{"compound": "sulvanite (Cu₃VS₄)", "system": "neutral missing vanadium atom (Va_V), V-rich growth conditions", "method": "DFT-r2SCAN", "defect formation energy [eV]": 6.12}
{"compound": "SrZn₂Sb₂", "space_group": "P3̄m1", "system": "Zn on the Sb site (Zn_Sb)", "method": "DFT-HSE06", "(1+/0) defect level above the top of the valence band [eV]": 0.17, "(1+/0) defect level below the bottom of the conduction band [eV]": 0.21, "(0/1−) defect level above the top of the valence band [eV]": 0.27, "(0/1−) defect level below the bottom of the conduction band [eV]": 0.10}
{"compound": "S₈O", "space_group": "Pca2₁", "system": "neutral missing S atom (v_S), 4a position, fractional coordinates 0.03, 0.53, 0.49, sulfur-rich environment", "method": "r2SCAN+rVV10", "energy of formation with atoms fixed at their unrelaxed positions [eV]": 1.75, "change in net magnetic moment [Bohr magnetons]": 0.0}
{"compound": "BaCuP(101̄2) surface", "space_group": "P6₃/mmc", "system": "outermost layer CuP, subsurface 2 Ba", "method": "DFT-r2SCAN", "workfunction [eV]": 2.57}
{"compound": "ordered SrZr₀.₇₅Ti₀.₂₅O₃", "space_group": "P1̄", "system": "missing Ti atom (v_Ti)", "method": "r2SCAN with HSE06 band edges", "unpaired electron count at charge +4": 0.00, "unpaired electron count at charge +3": 1, "unpaired electron count at charge +2": 0.00, "unpaired electron count at charge 0": 0.00, "unpaired electron count at charge -4": 0.00}
{"compound": "C4H5CuN2S3", "space_group": "P21/c", "method": "r2SCAN+rVV10", "computed band gap of the monolayer [eV]": 1.96}
{"compound": "AlOCl(010) surface", "space_group": "Pca2₁", "system": "outermost layer Cl, subsurface Al, from the bulk band edges", "method": "DFT-HSE06", "conduction band minimum below the vacuum level [eV]": 3.38}
{"compound": "BaMg₂Bi₂", "space_group": "P3̄m1", "system": "native Ba interstitial (Baᵢ)", "method": "DFT-HSE06", "remark": "further charges may be stable", "(2+/1+) defect level above the top of the valence band [eV]": 1.10, "(2+/1+) defect level below the bottom of the conduction band [eV]": 0.02, "(1+/0) defect level above the top of the valence band [eV]": 1.12, "(1+/0) defect level below the bottom of the conduction band [eV]": 0.00}